## Rb3Ce3HfS8 (R-3m, no. 166)
r2SCAN+rVV10 shifted to the HSE06 gap results
direct absorption onset at α = 10 μm⁻¹: 5.13 eV
direct-transition absorption coefficient α(589 nm): 0.00 per μm